calcium disulfide (No. 140); PBEsol; elastic Debye temperature: 445.4 K